Simulation summary

compound & space group & method & result \\
\hline
C18H16IS8 & P-1, #2 & r2SCAN+rVV10 & principal component of the electric field gradient at the iodine site -3.48 ×10²¹ V/m²; asymmetry parameter η of the I EFG tensor 0.80; modulus of the iodine nuclear quadrupole coupling e²Qq/h 57.8 MHz; max. NQR freq. (I) 15.8 MHz \\
AuBaCaSr2 & P4/mmm, #123 & r2SCAN & minimum Ca–Au interatomic distance 2.96 Å; minimum Sr–Au interatomic distance 3.12 Å; minimum Ba–Sr interatomic distance 4.30 Å \\